Calculated properties

compound & system & theory & remark & result \\
\hline
bare molybdenum(110) & reaction [C4H7O]* + HfCl4 → Cl* + [C4H7O]HfCl3* at a full inhibitor layer of butanal (bound by butanal → C4H7O* + ½ H2; 5.9 per nm²), 1.54 nm² supercell & r²SCAN+rVV10 & an unconfirmed saddle & Hf–O distance of the forming or breaking bond in the activated complex 2.82 angstrom; Hf–Cl distance of the forming or breaking bond in the activated complex 2.38 angstrom; Cl–Mo distance of the forming or breaking bond in the activated complex 3.47 angstrom \\
a-HfO2 (6.7 OH/nm²) & reaction HfCl4 → HfCl3* + Cl* at a full inhibitor layer of butanethiol (bound by BuSH + OH* → C4H9S* + H2O; 3.3 per nm²), 1.19 nm² supercell & r²SCAN+rVV10 & an unconfirmed saddle; one patch of a glass that a learned potential made & Hf–O distance of the forming or breaking bond in the activated complex 2.23 angstrom; shorter reacting Cl-Hf distance at the transition state 2.82 angstrom; longer forming-or-breaking Cl-Hf distance at the TS 3.59 angstrom \\
bare ruthenium(0001) & reaction [C2H5O]* + HfCl4 → Cl* + [C2H5O]HfCl3* at a full inhibitor layer of ethanol (bound by EtOH → C2H5O* + ½ H2; 5.7 per nm²), less one molecule per cell,, 1.57 nm² supercell & r²SCAN+rVV10 & an unconfirmed saddle & Hf–O distance of the forming or breaking bond in the activated complex 2.00 angstrom; Hf–Cl distance of the forming or breaking bond in the activated complex 3.77 angstrom; Cl–Ru distance of the forming or breaking bond in the activated complex 2.33 angstrom \\
amorphous Si3N4 with 4.3 NH2 and 4.3 NH per 100 Å² of surface & reaction [C5HF6O2]* + HfCp(NMe2)3 → NMe2* + [C5HF6O2]Hf(C5H5)(NMe2)2 (HfCp(NMe2)3 = (cyclopentadienyl)tris(dimethylamido)hafnium) at a full inhibitor layer of hexafluoroacetylacetone (enol) (bound by Hhfac + NH2* → C5HO2F6* + NH3; 1.7 per nm²), 1.16 nm² supercell & r²SCAN+rVV10 & one patch of a glass that a learned potential made; the slab has a lower form & Hf–O distance of the forming or breaking bond in the activated complex 3.67 angstrom; N–Si distance of the forming or breaking bond in the activated complex 2.40 angstrom; Hf–N distance of the forming or breaking bond in the activated complex 2.49 angstrom; O–Si distance of the forming or breaking bond in the activated complex 1.88 angstrom \\
bare Cu(111) & reaction [C5H7O2]* + HfCp(NMe2)3 → NMe2* + [C5H7O2]Hf(C5H5)(NMe2)2* (HfCp(NMe2)3 = (cyclopentadienyl)tris(dimethylamido)hafnium) at a full inhibitor layer of acetylacetone (enol) (bound by Hacac → C5H7O2* + ½ H2; 2.7 per nm²), less one molecule per cell,, 1.48 nm² cell & r²SCAN+rVV10 & an unconfirmed saddle & Hf–O distance of the forming or breaking bond in the activated complex 2.03 angstrom; Hf–N distance of the forming or breaking bond in the activated complex 3.42 angstrom; N–Cu distance of the forming or breaking bond in the activated complex 1.96 angstrom \\
a-SiO2 (4.1 OH/nm²) & reaction [C2F3O2]* + Hf(NMe2)4 → NMe2* + [C2F3O2]Hf(NMe2)3 (Hf(NMe2)4 = tetrakis(dimethylamido)hafnium) at a full inhibitor layer of CF3COOH (bound by CF3COOH + OH* → C2O2F3* + H2O; 3.4 per nm²), less one molecule per cell,, 1.45 nm² supercell & r²SCAN+rVV10 & an unconfirmed saddle; one patch of a glass that a learned potential made; the slab has a lower form & Hf–O distance of the forming or breaking bond in the activated complex 3.97 angstrom; N–Si distance of the forming or breaking bond in the activated complex 2.81 angstrom; Hf–N distance of the forming or breaking bond in the activated complex 2.12 angstrom; O–Si distance of the forming or breaking bond in the activated complex 1.67 angstrom \\